DFT results

Q: What does r²SCAN+rVV10 give for Gd on In's site in In3AlAs4 (P-43m) (an ordered alloy)?
A: The Q_Bader(Gd), q = 0 is 1.70 e.